Simulation summary

- monoclinic hafnia [P2_1/c], K_i: HSE06 distance from the K atom to its nearest neighbour, O (charge +1) 2.22 Å, distance from the K atom to its nearest neighbour, O (charge 0) 2.24 Å
- ZrO2 [Pca21], K on Zr's site: HSE06 (remark: this charge state isn't settled) distance from the K atom to its nearest neighbour, O (charge +3) 2.41 Å, displacement of the K atom from the lattice site (charge +3) 0.63 Å, distance from the K atom to its nearest neighbour, O (charge 0) 2.40 Å, displacement of the K atom from the lattice site (charge 0) 0.41 Å, distance from the K atom to its nearest neighbour, O (charge -1) 2.40 Å, displacement of the K atom from the lattice site (charge -1) 0.37 Å